crystal	symmetry	theory	result
Ta2NbMoTe8 (tantalum niobium molybdenum telluride)	Imm2	HSE06	theoretical bandgap 0.3 eV
Cu2CdGeSe3S	Cm	r²SCAN	hydrostatic pressure coefficient of the energy gap 48.6 meV/GPa; theoretical band-gap deformation potential dE_g/d ln V -3.25 eV; theoretical slope of the minimum direct gap vs. ln(V/V0) -3.25 eV; K 66.9 GPa
titanium trichloride	C2/m	HSE06	magnitude of the largest Ti magnetic moment within atomic spheres 0.81 Bohr magnetons
LiEuAs	Pnma	r²SCAN	bulk modulus divided by modulus of rigidity 1.33; longitudinal sound velocity vL 3.83 km/s; transverse speed of sound 2.34 km/s; Debye-averaged speed of sound 2.59 km/s; Debye temperature (ΘD) 275 K; minimum lattice thermal conductivity κ_min 0.61 W m-1 K-1
intermetallic Ag3AuZn3	Cmmm	r²SCAN	avg. Bader vol. (Ag) 18.4 Å^3; avg. Bader vol. (Au) 21.5 Å^3; avg. Bader vol. (Zn) 13.6 Å^3
C22H24CoN4O8	P-1	r2SCAN+rVV10	magnetic moment per atom 0.1 μB/atom
intermetallic HfCu2Zn	Fm-3m	r²SCAN	Im ε_inter at ħω = 0.5 eV 15; Im ε_inter at ħω = 0.75 eV 29; Im ε_inter at ħω = 1 eV 32; Im ε_inter at ħω = 1.25 eV 26; Im ε_inter at ħω = 1.5 eV 22; Im ε_inter at ħω = 2 eV 14
CuAuSn2Se4 (copper gold tin selenide)	Fmm2	r2SCAN+rVV10	DOS at the Fermi level (SOC included) 0.47 per eV per atom